Calculated properties

formula  space group  system  theory  remark  result
tetragonal TiPtO₄  I4₁md, no. 109  phosphorus substituting for oxygen (PO) (next to 2 Pt and 1 Ti), 1 out of 24  r²SCANh  -  calculated gap between filled and empty levels 0.848 eV; net spin moment of the cell 1 μB; largest spin moment on one atom 0.402 μB
Rh6PtGa  C2/m  neutral Pt-on-Rh antisite (next to 3 Ga, 1 Pt and 8 Rh), 32-atom cell  DFT-r2SCAN  -  mean outward shift of the defect site's first shell of neighbours 0.017 Å; largest shift of a host atom 0.027 Å
cubic Ca₃Ir₄Ge₄  I4̄3m, no. 217  neutral germanium-on-iridium antisite defect (GeIr), pure-element reservoirs, 33-atom supercell  DFT-PBEsol  -  formation energy 1.29 eV
monoclinic Zr₃NbSi₄C₈  Pm, no. 6  phosphorus substituting for carbon (PC) (site 1 of 8), 1 out of 16  r²SCAN+D3(BJ)-ATM+SOC  doubtful: it includes the strain energy of another functional's geometry  substitution energy 1.17 eV